Computed values

r2SCAN meta-GGA run on hexagonal V2AlC [P63/mmc], vacancy-assisted Y migration, on the Al sublattice, in a pair with one Al vacancy (remark: in the lowest pair an atom of V has filled the Al vacancy and left its own site empty) finished: magnetic moment of Y in the lowest-energy state = 0.03 μB, defect relaxation volume in the ground state = 8.8 Å³, nearest yttrium-carbon separation in the lowest-energy state = 2.38 angstrom, nearest yttrium-vanadium separation in the lowest-energy state = 2.75 angstrom, nearest yttrium-aluminum separation in the lowest-energy state = 2.76 angstrom
RPBE//r²SCAN+rVV10 run on HfF4(100), reaction Hf* + 4 F* + N2H4(g) → Hf vacancy + HfF4(N2H4)(g) at a top Hf atom (originally bonded to 6 F), A = 1.52 nm² per surface cell (remark: not checked against measurements) finished: overall reaction energy, normalized per atom removed = 0.13 eV
r²SCAN+rVV10 run on H-terminated Ge(111) (one H per surface Ge atom), etch step (*Ge)SiI3 + H2O(g) → *GeH + SiI3(OH)(g) (H2O breaking the last Si-Ge back bond), 1.25 nm² slab model finished: change in outward dipole moment per cell from the initial surface to the transition state = 0.35 e Å, net charge on the reacting Ge atom at the transition state from Hirshfeld population analysis = -0.08 e, net charge on the reacting Si atom at the transition state from Hirshfeld population analysis = 0.26 e, net charge on the reacting O atom at the transition state from Hirshfeld population analysis = -0.13 e, net charge on the reacting H atom at the transition state from Hirshfeld population analysis = 0.09 e, post-reaction outward dipole of the simulation cell minus that of the pre-reaction surface (any gas-phase product excluded) = 0.15 e Å
RPBE//r²SCAN+rVV10 run on bare MgO(100), reaction NH3 → NH2* + H* (dissociative adsorption), 1.41 nm² cell (remark: r2SCAN+rVV10 missed its lab check on barriers; the products lie above the transition state; the saddle covers only part of the step; the saddle may be that of another motion) finished: barrier height with respect to the start of the path = -0.01 eV, ΔETS with reactants at infinite separation as reference = 0.05 eV
DLPNO-CCSD(T)/CBS//B3LYP-D4 plus ωB97M-V/SMD solvation run on NH3-mediated hydrolytic cleavage of the Si–Si bond of the silicon model cluster SiF3-SiH3 in water, extra explicit waters: 3, etchant: 1 M, mechanism: associative (remark: this method missed its lab check) finished: free energy of activation ΔG_act (25 °C, max. rise from reactants or any prior minimum) = 75.4 kJ/mol, per-bond log10 TST rate (rate in s⁻¹) for 1 M etchant at T = 25 °C = -0.4
GGA-PBEsol run on Si(100)-(2×1) with 0.5 ML NH2 and 0.5 ML H (one of each on every dimer, NH2 all on one side of the row), band of the N-H stretch of weakly hydrogen-bonded NH bonded to two Si (one mode per cell) at the reacting site after the step N-H* + SiMe3(NMe2) → N-SiMe3* + HNMe2, A_cell = 1.2 nm² (remark: not checked against measurements; the product may have lower forms) finished: IR band intensity per simulation cell (electric field along the surface normal) = 0.9 km/mol
HSE06 hybrid DFT run on AlN, Zn-Zn pair (ZnAl–ZnAl), charge +1, spin 3/2, about Cs symmetry, nucleus: Al with 4 N at 1.86 to 1.89 Å, 1.89 Å from the atom with the most spin (remark: the isotropic part lacks core polarization) finished: aluminum-27 A-tensor principal value closest to zero = -15.0 MHz, intermediate-magnitude principal value of the ²⁷Al hyperfine tensor = -16.2 MHz, largest-magnitude principal component of A(²⁷Al) = -16.8 MHz
HSE06 on r²SCAN geometries run on amorphous gallium zinc oxide with an atomic Ga:Zn ratio of 5:1, O atom (bonded to 3 Ga; 2.44 Å from the defect) at interstitial H (charge -1; as H on metal; nearest metals Ga at 1.7 Å, Ga at 1.8 Å, Ga at 2.8 Å, Ga at 3.0 Å and Ga at 3.6 Å) (remark: such values missed their lab check; a learned potential made the glass; usually not the lowest form at this charge; includes a lasting rearrangement of the glass) finished: ¹⁷O quadrupole coupling constant (C_Q) = 5.49 MHz
RPBE//rev-vdW-DF2 run on reaction W(CO)6(g) + 2 (CH3)3CNH2(g) → W(s) + 11/4 CH3C(CH2)CH3(g) + 3 CO2(g) + N2(g) (remark: this method missed its lab check, putting depositions too far uphill) finished: reaction energy without zero-point or thermal corrections = -0.78 eV, Gibbs free energy of reaction at 200 °C and 1 bar partial pressure of each gas = -3.39 eV, Gibbs free energy of reaction at 300 °C and 1 bar partial pressure of each gas = -3.88 eV, Gibbs free energy of reaction at 400 °C and 1 bar partial pressure of each gas = -4.37 eV
transition-state theory with Eckart tunneling on r²SCAN-D4//ωB97X-D3(BJ) run on bimolecular gas-phase exchange AlH(CH3)Cl + SiH4 → AlH2Cl + SiH3CH3 (remark: not checked against measurements) finished: base-10 logarithm of the limiting high-pressure rate constant k∞ in cm³ molecule⁻¹ s⁻¹ at 100 °C = -26.7, base-10 logarithm of the limiting high-pressure rate constant k∞ in cm³ molecule⁻¹ s⁻¹ at 200 °C = -24.0, base-10 logarithm of the limiting high-pressure rate constant k∞ in cm³ molecule⁻¹ s⁻¹ at 300 °C = -22.2, base-10 logarithm of the limiting high-pressure rate constant k∞ in cm³ molecule⁻¹ s⁻¹ at 400 °C = -20.9
HSE06-D3(BJ)//r²SCAN+rVV10 with a ωB97M-V cluster correction run on α-cristobalite SiO2(101) with 4.9 single silanols per nm², reaction O-SiH2I* + N2O → O-SiHI(OH)* + N2 (oxidant's insertion; following O-H* + SiH2I2 → O-SiH2I* + HI; the grafted Si is bonded to one O of the surface), 1.63 nm² cell (remark: not checked against measurements) finished: activation energy Ea measured from the adsorbed state = 2.05 eV, saddle-point energy relative to the reactant asymptote = 1.75 eV, reverse barrier from the adsorbed products = 6.61 eV, effective activation barrier E_eff (maximum height of any state above any preceding state, desorption included) = 2.05 eV
HSE06 hybrid DFT run on ordered Hf0.5Zr0.5O2 [Pc], C-Ti pair (CO–TiHf), polar orthorhombic phase, Hf and Zr in alternate (001) planes, charge -1, spin 1/2, on the O site with 2 Hf and 1 Zr at a mean 2.11 Å, about C1 symmetry, nucleus: Hf with 6 O at 2.04 to 2.27 Å and 1 C at 2.25 Å, 2.25 Å from the atom with the most spin (remark: this charge is never the stable one) finished: Voronoi atomic spin population ρ = 0.006 electrons, integrated d spin density inside the atomic PAW sphere = 0.002 electrons